When a (100)-oriented perovskite BaZrS3 surface (10.6 Å thick) is calculated with PBEsol, the average nearest-neighbor distance is 2.589 Å, the geometric slab thickness excluding atomic radii is 9.694 Å and the minimum atomic pair distance r_min is 2.343 Å.